First-principles data

Compound	System	Theory	Remark	Bond length averaged over the stretching bonds [angstrom]
α-cristobalite SiO2(101) surface with 4.9 single silanol groups per nm²	band of the Al-C stretch of CH3 bonded to Al (mixed with the antisymmetric Al-O stretch of O bonded to two Al and C; one mode per cell) at the reacting site after the step O-SiMe3* + [AlMe2(OiPr)]2 → O-Al2Me3(OiPr)2* + SiMe4 (earlier: SiMe3(NMe2) binds at O-H and loses NMe2 as HNMe2), 1.6 nm² cell	rev-vdW-DF2	the product may have lower forms	1.960